{"formula": "TiHfC₂", "sg": "#166", "xc": "MACE-MPA-0 (machine-learned potential)", "remark": "without LO-TO splitting", "top optical phonon [cm⁻¹]": 687}